The initial uptake of Si3H8 with no inhibitor on H-terminated Si(100)-(2×1) (one H per dimer atom) vs. a-SiO$_2$ (4.1 OH/nm²) (precursor at 10 Pa) was studied in transition-state theory on r2SCAN+rVV10 (no better than guessing on published processes) (remark: this method missed its lab check on sticking probabilities; first steps on ideal surfaces, not a film's selectivity; one patch of a glass that a learned potential made; the slab has a lower form; this approach missed its lab check on selectivity), where its log10(uptake rate on H-terminated Si / uptake rate on SiO$_2$) at 400 °C equals -5.3, its log10(uptake rate on H-terminated Si / uptake rate on SiO$_2$) at 500 °C equals -4.5 and its log10(uptake rate on H-terminated Si / uptake rate on SiO$_2$) at 600 °C equals -3.8.